Computed values

Formula	Case	Theory	Remark	Result
α-cristobalite SiO₂(101) with 4.9 single Si-OH groups per nm²	reaction O-HfBr3* + H2S → O-HfBr2(SH)* + HBr (co-reactant's ligand exchange; following O-H* + HfBr4 → O-HfBr3* + HBr; the grafted Hf is bonded to one O and one OH of the surface), 1.63 nm² supercell	HSE06-D3(BJ)//r²SCAN+rVV10	not checked against measurements	ΔE_ads before reaction (negative if bound) -0.52 eV; net reaction energy including product desorption, from separated reactants to separated products 0.67 eV; reaction energy from separated reactants to separated products, best site found 0.59 eV; product-complex energy relative to the separated reactants (products adsorbed, not yet desorbed) 0.28 eV; energy cost of desorbing the gaseous product from the surface 0.39 eV
Si(110), with one H on each top Si atom	etch step (*Si)(*SiH)2Si(OH) + H2O(g) → (*Si)(*SiH)Si(OH)2 + *SiH2 (H2O breaking the Si-Si chain bond), 1.25 nm² cell	rev-vdW-DF2//r²SCAN+rVV10	not checked against measurements	energy of adsorption before reaction (negative = favourable) -0.34 eV; energy of reaction (infinitely separated reactants to product) 0.32 eV; ΔE_rxn (separated reactants → product, best site found) 0.21 eV